First-principles data

Task: estimate the HSE result for zinc-blende Ge0.5Si0.5.
Answer: theoretical least direct gap 2.62 eV and theoretical band gap with spin-orbit coupling 1.02 eV
In the lab, Ge0.5Si0.5 (alloy, amorphous) shows an optical gap of 1.45 eV (film, hydrogenated a-Si,Ge:H, about 50 at.% Ge, glow discharge, Tauc plot).